Formula & Space group & System & Theory & Remark & Surface energy [J/m2] \\
\hline
CaMnFeGe2 & P4/nmm & (104)-oriented surface & DFT-r2SCAN & perhaps lowered by a distortion & 1.18 \\
V3AlC2 & P63/mmc & (10-12)-oriented surface & DFT-r2SCAN & - & 2.46 \\
Rh2AlSi2 & P-3m1 & (0001)-oriented surface & DFT-r2SCAN & - & 1.36 \\
Mn3Al5 & I4/mmm & (116)-oriented surface & DFT-r2SCAN & - & 1.49 \\
La3Ni6Al2 & Im-3m & (211)-oriented surface & DFT-r2SCAN & - & 1.13 \\
Ba7CaW8O32 & I-4 & (103)-oriented surface & DFT-r2SCAN & - & 0.56 \\
K8Ag8YBi7Cl40 & P-1 & (11-1) surface & DFT-r2SCAN & - & 0.12 \\
Ca2Pd12Ge7 & P-6 & (21-31)-oriented surface & DFT-r2SCAN & - & 1.18 \\
TiSn4O10 & P-421m & (100)-oriented surface & DFT-r2SCAN & - & 1.33 \\
YAsO3 & P21/m & (010)-oriented surface & DFT-r2SCAN & perhaps lowered by a distortion & 0.48 \\
C40 NbSi2 & - & (10-10)-oriented surface & DFT-r2SCAN & - & 2.27 \\
Sc2N & P-3m1 & (0001) surface & r2SCAN+rVV10 & - & 1.53 \\
Nb3Sb2Te5 & P42/mnm & (110) surface & DFT-r2SCAN & may be polar & 0.83 \\
V6OsSi & Pm-3 & (100) surface & DFT-r2SCAN & - & 2.75 \\
PdGa6 & Cmcm & (221) surface & DFT-r2SCAN & - & 0.61 \\
Hg5Se4S & R3m & (11-23) surface & DFT-r2SCAN & - & 0.22 \\